First-principles data

r2SCAN+rVV10 predicts that the added Ni atom (originally bonded to 4 Cl) carrying 1 TMEDA (TMEDA = tetramethylethylenediamine) on NiCl2(10-14) with one added NiCl2 unit (1.44 nm² cell) has a Bader atomic charge of Ni of 1.09 e, a total Bader charge on the ligands of 0.30 e, an outward relaxation of the Ni atom of 0.49 Å, a shortest Ni–surface bond length of 2.29 Å and a number of remaining Ni–surface bonds of 2.